{"compound": "Nb₄CoSi (niobium cobalt silicide)", "space_group": "P4/mcc, tetragonal", "method": "r²SCAN", "net magnetic moment μ [Bohr magnetons per atom]": 0.0}